{"formula": "GePbSi₂Sn₂", "sg": "P3m1", "xc": "PBE", "density of states within about 0.4 eV of the Fermi level [states/eV per atom]": 0.077}
{"formula": "TiNiSi2", "sg": "P4/mmm", "case": "neutral Ni vacancy, 32-atom cell", "xc": "r2SCAN", "density of states within about 0.4 eV of the Fermi level [states/eV per atom]": 0.436}